O at the Σ9 (114)[1-10] symmetric tilt grain boundary in bcc W, interstitial, 1.17 solute atoms per nm²
functional: r2SCAN + Landauer transport
remark: this method missed its lab check on pure metals' clean boundaries; may not be converged
solute contribution to the specific grain boundary resistance: 0.060 fΩ m²
RA: 1.39 fΩ m²
mean electron reflectivity: 54.7 %
ballistic Landauer conductance per unit area: 0.3945 ×10¹⁵ S/m²

Sn-decorated Σ7(321)/[-111] STGB in fcc-Ir, occupying Ir lattice sites, 3.62 solutes per nm²
functional: PBEsol with spin–orbit coupling + Landauer transport
remark: the same calculation in r2SCAN missed its lab check on pure metals' clean boundaries; may not be converged
solute contribution to the specific grain boundary resistance: 0.158 fΩ m²
RA: 0.901 fΩ m²
mean electron reflectivity: 63.3 %
ballistic Landauer conductance per unit area: 0.7018 ×10¹⁵ S/m²